Computed values

Formula & Space group & measured & Theory & Remark & Energy of formation [eV per atom] \\
\hline
KPO$_3$ & R3m & KPO3 (monoclinic, P21/c): formation enthalpy = -1246 kJ/mol, or -2.583 eV/atom & SevenNet-0 (machine-learned potential) & - & -2.06 \\
Co5AlIn2 & I4/mmm & - & HSE06 hybrid DFT & doubtful & -0.13 \\
KLaIn2I6 & R3 & - & PET-OMAD-S+D3(BJ) (machine-learned potential) & doubtful: it relaxed to a cell whose proportions differ from the given one's by over 8% & -1.23 \\
TiCrRu4Ir2 & Cmmm & - & r2SCAN meta-GGA & - & -0.20 \\
K$_4$GaB$_3$C$_4$ & Imm2 & - & DFT-LDA & doubtful: it includes the strain energy of another functional's geometry & 0.36 \\
Ba2InBiO6 & Fm-3m & - & vdW-DF2 & - & -2.15 \\
SrZrCu$_2$ & P4/mmm & - & PET-OMat-S (machine-learned potential) & - & -0.01 \\
LaRu$_2$SiP & I4mm & - & r2SCAN meta-GGA & - & -1.08 \\
Si$_2$Se$_3$ & R-3m & - & HSE06 hybrid DFT & doubtful: it includes the strain energy of another functional's geometry & -0.18 \\
AgSn$_2$As$_3$ & Cc & - & optB88-vdW & doubtful: it includes the strain energy of another functional's geometry & 0.02 \\
monoclinic LaNbO$_4$ & - & - & r2SCAN meta-GGA & doubtful & -3.46 \\
tetragonal BaO$_2$ & I4/mmm & formation enthalpy = -634 kJ/mol, or -2.19 eV/atom (298 K) & DFT (PBEsol) & - & -2.03 \\
In$_2$AlGaNSb$_3$ & Pmm2 & - & PET-OMat-S (machine-learned potential) & - & 0.08 \\
stannite-type Cu$_2$ZnGeSe$_4$ & - & - & DFT (PBEsol) & - & -0.34 \\
HfRuIrGa & F-43m & - & PET-OMAD-S (machine-learned potential) & - & -0.77 \\
Al$_3$TiRh$_4$ & P4/mmm & - & r2SCAN meta-GGA & - & -1.12 \\
Ge5SSe3Te & R3m & - & PET-OMAD-S (machine-learned potential) & - & -0.21 \\
TaNbMn$_2$ & P4/mmm & - & BEEF-vdW & - & -0.22 \\
KTlTe$_2$ & I4/mcm & - & r2SCAN+D3(BJ) & - & -0.67 \\
Bi2ScAlO6 & R3 & - & HSE06 hybrid DFT & - & -2.23 \\
Ca2AgPtIn4 & Amm2 & - & r2SCAN+SOC & doubtful: it includes the strain energy of another functional's geometry & -0.61 \\
LiGaCl$_4$ & I-4 & - & r2SCAN meta-GGA & doubtful: it relaxed to a cell whose proportions differ from the given one's by over 8% & -1.61 \\
In$_2$S$_2$BrI & Cm & - & SCAN+rVV10 & - & -0.84 \\
LiLa$_2$FeO$_6$ & R-3 & - & r2SCAN meta-GGA & not the ground state & -2.78 \\